First-principles data

At the PBEsol ΔSCF on r2SCAN+rVV10 geometries level, a C atom (bonded to 3 H and Si; C-Si 1.84 Å) of intact adsorbed SiMe3(OEt) on dried amorphous SiO<sub>2</sub> surface with strained, exposed Si and a free OH density of 1.4 nm⁻² (coverage 0.69 per nm²) (remark: its lab check passed, but had no case like this; one small patch, and a learned potential made the glass; the surface is metastable, as it has a lower form) shows an E<sub>B</sub>(C 1s) (adsorbate-free surface E<sub>vac</sub> = 0, calibrated to one experimental line) of 289.92 eV.

According to RPBE ΔSCF on r2SCAN+rVV10 geometries, a C atom (in C4H4S; bonded to H and 2 C, and to Ru of the surface; one of 2 alike) of reacted thiophene (rearranged) on pristine Ru(0001) (coverage 0.99 per nm²) (remark: its lab check passed, but had no case like this; other products may be lower) has a C 1s BE (vs. E<sub>F</sub>, one-point calibration to experiment) of 284.13 eV.